Computed values

[r²SCAN] monoclinic ZnSnPSb (space group Cc): length of lattice vector a = 8.466 Å, lattice parameter b = 8.480 Å, cell parameter along the c axis = 7.293 Å
[r²SCAN] tetragonal CrPt3 (space group I4/mmm), neutral oxygen in an interstitial position (O_{i}), Cr-rich environment, 32 atoms per supercell (remark: doubtful: it includes the strain energy of another functional's geometry): formation energy E_f = 1.7 eV
[MACE-MPA-0 (machine-learned potential)] monoclinic ordered MnP0.25Sb0.25As0.5 (space group Cm): G_VRH = 59.05 GPa, E_Hill = 125.8 GPa, largest normal-mode wavenumber at the simulation cell's Brillouin-zone center = 294.8 cm-1, ΔH_mix relative to Mn4PAs3 (Pm) and Mn4PSb3 (Pm) = 40.26 meV per atom, Poisson's ratio νH in the Hill approximation = 0.065, polycrystalline longitudinal sound velocity = 4.186 km/s
[HSE06] InAsF6 (space group R-3): theoretical lowest direct bandgap = 5.395 eV